We ran PBEsol on a Bi-on-Sb substitution in PtSbSe (space group #198) (site fraction 1/16) and found that its substitution energy is 0.26 eV.
We ran r2SCAN on a Se-on-P substitution in HgAsP (space group #160) (site fraction 1/16) (remark: doubtful: it relaxed to a cell whose proportions differ from the given one's by over 8%) and found that its substitution energy is 0.77 eV.
We ran LDA on an As-on-S substitution (next to 2 S) in NaTlS3 (space group #8) (site fraction 1/18) (remark: doubtful: it includes the strain energy of another functional's geometry) and found that its substitution energy is 0.56 eV.
When an In-on-Al substitution (site 2 of 2) in Ga2AlAs3 (space group #146) (site fraction 1/4) is calculated with HSE06 (remark: doubtful: it includes the strain energy of another functional's geometry), the substitution energy is 0.65 eV.
When a Sn-on-Si substitution (site 4 of 5) in Ge2Si5C (space group #8) (site fraction 1/30) is calculated with LDA (remark: doubtful: it includes the strain energy of another functional's geometry), the substitution energy is 0.26 eV.
We ran r2SCAN+rVV10 on a Co-on-Cu substitution (site 2 of 3) in Ag3Cu3P2S8 (space group #1) (site fraction 1/6) (remark: doubtful: it includes the strain energy of another functional's geometry) and found that its substitution energy is 0.36 eV.
We ran HSE06 on a Sn-on-In substitution (next to 3 As and 1 P) in In4Ga3P3As4 (space group #8) (site fraction 1/12) (remark: doubtful) and found that its substitution energy is 1.27 eV.
When a Ca-on-Mg substitution in MgZn3Ga2 (space group #71) (site fraction 1/6) is calculated with r2SCAN+rVV10 (remark: doubtful: it includes the strain energy of another functional's geometry), the substitution energy is -1.10 eV.
We ran HSE06 on an Al-on-Sn substitution (next to 1 Pt and 1 Sn) in Sr3PtSn3 (space group #2) (site fraction 1/12) and found that its substitution energy is 0.87 eV.
We ran optB88-vdW on a Cr-on-Ti substitution in L12 TiIr3 (site fraction 1/8) (remark: doubtful: it includes the strain energy of another functional's geometry) and found that its substitution energy is 2.08 eV.
When a Zr-on-vanadium substitution (site 2 of 2) in V4InC2Sb (space group #187) (site fraction 1/16) is calculated with optB88-vdW (remark: doubtful: it includes the strain energy of another functional's geometry), the substitution energy is -0.58 eV.
When a Ta-on-Hf substitution (next to 3 Se and 3 Te) in Hf3TiSe4Te4 (space group #156) (site fraction 1/9) is calculated with MACE-MPA-0 (machine-learned potential) (remark: doubtful: it includes the strain energy of another functional's geometry), the substitution energy is 1.67 eV.
We ran PET-MAD-S 1.6 (machine-learned potential) on a Sc-on-Zr substitution in HfZrTiPd4As4 (space group #6) (site fraction 1/4) and found that its substitution energy is -0.45 eV.
We ran LDA on a Pt-on-Fe substitution in YFe2SiP (space group #107) (site fraction 1/10) (remark: doubtful: it includes the strain energy of another functional's geometry) and found that its substitution energy is -0.15 eV.
We ran PBEsol+D3(BJ) on a Sn-on-P substitution (next to 1 Ga and 3 In) in In4GaP2As3 (space group #1) (site fraction 1/6) (remark: doubtful: it includes the strain energy of another functional's geometry) and found that its substitution energy is 1.40 eV.
We ran PBEsol on a Si-on-As substitution in tetragonal ADA (H6AsNO4) (site fraction 1/4) (remark: doubtful: the cell's symmetry or starting geometry may have kept it from a lower structure) and found that its substitution energy is -2.25 eV.